SnGeBi4Se8 (space group Cm), sheet, 1 layer by PBE+D3(BJ) (remark: doubtful) => vacuum work function 5.57 eV
CuAl₂ (space group Pmmm), (110)-oriented surface, 8.7 Å thin film by PBE+D3(BJ) => vacuum work function 4.25 eV
MAX-phase GaTa₂C, (101̄0)-oriented surface, 5.4 Å thin film by PBEsol => vacuum work function 4.43 eV
Pt2Mo-type Ni₂V, (010)-oriented surface, 5.3 Å thin film by PBEsol => vacuum work function 4.57 eV
yttrium (Y), (0001) surface slab, t ≈ 11 Å, outermost Y atoms replaced with Hf by PBEsol => vacuum work function 4.00 eV
PbSrPI (space group R3m), nanosheet, number of layers: 2 by r2SCAN+rVV10 (remark: doubtful) => vacuum work function 6.23 eV
B11 CuTi, (100)-oriented surface, 4.7 Å thin film by RPBE => vacuum work function 3.50 eV
L12 TiNi3 (space group Pm-3m), (111) surface, 4.1 Å film by PBEsol => vacuum work function 4.81 eV
rock-salt indium(II) telluride, (001)-oriented surface, 12.6 Å thin film by rVV10 => vacuum work function 4.72 eV
CuBiSeO (space group P4/nmm), (100)-oriented surface, 5.9 Å thin film by PBE => vacuum work function 3.98 eV
ZrP2 (space group Pnma), (010) surface, 3.5 Å film by PBEsol => vacuum work function 4.48 eV
SnVSe₄ (space group P2/m), nanosheet, 1L by LDA => vacuum work function 5.59 eV
TiTaN (space group Cmmm), (100) surface, 14.0 Å film by PBEsol => vacuum work function 3.00 eV
Sn₂CuCo (space group P3̄m1), (101̄0)-oriented surface, 13.8 Å thin film by PBEsol => vacuum work function 4.28 eV
strontium disilicide (SrSi₂) (space group P3̄m1), (112̄0)-oriented surface, 9.9 Å thin film by PBEsol => vacuum work function 3.54 eV
Pt2NiCd (space group C2/m), (010) surface, 5.5 Å film by LDA => vacuum work function 5.04 eV
γ-titanium monoaluminide, (110)-oriented surface, 10.0 Å thin film by PBE => vacuum work function 4.04 eV
RuO2 (space group P42/mnm), (001) surface, 6.2 Å film by PBE => vacuum work function 4.36 eV; vs measured: RuO2 (tetragonal, P42/mnm): work function = 5.2 eV
InPdLi₂ (space group F4̄3m), (110)-oriented surface, 6.7 Å thin film by PBEsol => vacuum work function 3.80 eV
MoW₃Si₈ (space group Immm), (010)-oriented surface, 7.9 Å thin film by PBE => vacuum work function 4.47 eV
ZrTiN2 (space group R-3m), (11-20) surface, 9.3 Å film by PBE => vacuum work function 2.71 eV
ReMoS₄ (space group C2/m), nanosheet, 1L by rev-vdW-DF2 => vacuum work function 4.64 eV
face-centered cubic palladium, (110)-oriented surface, 9.6 Å thin film by PBE+rVV10L => vacuum work function 4.99 eV; vs measured: work function = 5.2 eV (single crystal, (110) face, photoemission)
pyrite-type SiP2 (space group Pa-3), (001) surface, 11.4 Å film by r²SCAN => vacuum work function 5.03 eV
TlIn (space group R-3m), (11-20) surface, 7.0 Å film by r²SCAN => vacuum work function 3.77 eV
RuMoSr₂O₆ (space group I4/m), (100)-oriented surface, 5.6 Å thin film by PBE => vacuum work function 4.19 eV
TaNb₂CN₂ (space group I4mm), (110)-oriented surface, 6.6 Å thin film by r²SCAN => vacuum work function 3.22 eV
titanium monosulphide (TiS), (101̄0) surface slab, t ≈ 8 Å, outermost S atoms replaced with O by HSE06 (remark: doubtful: this k-mesh is coarse for a metal) => vacuum work function 2.40 eV
eta-AuSn4 (space group Ccce), (001) surface, 13.1 Å film by PBE => vacuum work function 4.24 eV
PdCo (space group C2/m), (001)-oriented surface, 4.4 Å thin film by r²SCAN => vacuum work function 4.76 eV
AlNiPdMn (space group P4mm), (110)-oriented surface, 8.3 Å thin film by PBEsol => vacuum work function 4.67 eV
titanium (Ti), (112̄0) surface slab, t ≈ 7 Å, outermost Ti atoms replaced with Ta by optB86b-vdW => vacuum work function 4.04 eV